formula & symmetry & system & functional & remark & result & experiment \\
\hline
Sn3S5Se & P3m1 & - & optB88-vdW & - & mh* (harmonic average over directions) 0.584 m₀ & - \\
SnSi5C6 & C2 & +2.4% biaxial strain in the (100) plane, other dimensions held & GFN1-xTB (tight binding) & - & mh* (harmonic average over directions) 0.806 m₀; elastic strain energy 19.05 meV/atom; mean in-plane stress σ∥ (positive = tensile) 10.45 GPa & - \\
LiBiO3 & R-3 & - & optB86b-vdW & - & mh* (harmonic average over directions) 2.915 m₀ & - \\
Pb2MoO5 & C2/m & - & LAK & - & mh* (harmonic average over directions) 2.008 m₀ & - \\
Bi2Sb2Se3Te3 & R3m & -1% uniaxial strain along [1-100] & PBE+D3 & doubtful: the gap is so narrow that the bands may be inverted & mh* (harmonic average over directions) 0.210 m₀ & - \\
Zr2TiGeO8 & Cm & +2% biaxial strain in the (100) plane & TPSS & doubtful & mh* (harmonic average over directions) 6.638 m₀ & - \\
AlBAs2 & I212121 & -1% uniaxial strain along [001] & GGA-PBEsol & - & mh* (harmonic average over directions) 0.292 m₀; elastic strain energy 0.554 meV/atom; uniaxial stress (tension positive) -0.978 GPa & - \\
Mg3GaAlO6 & R3m & +1.5% uniaxial strain along [0001], other dimensions held & r²SCAN & doubtful & mh* (harmonic average over directions) 2.904 m₀ & - \\
La4CdOS6 & P63mc & - & PBE+U & doubtful & mh* (harmonic average over directions) 0.893 m₀ & - \\
Zn2TiSnO6 & R3 & +1.5% uniaxial strain along [0001] & GGA-PBEsol & doubtful & mh* (harmonic average over directions) 3.625 m₀ & - \\
lanthanum orthoferrite (LaFeO3) & P3m1 & - & GGA-PBEsol & - & mh* (harmonic average over directions) 2.075 m₀; largest single-site spin moment (m_max) 3.520 μ_B & LaFeO3 (Pnma): ordered moment = 4.6 μB (for Fe) \\
Sc2TaNbO8 & P2 & -1.2% uniaxial strain along [100] & TPSS & doubtful & mh* (harmonic average over directions) 1.797 m₀ & - \\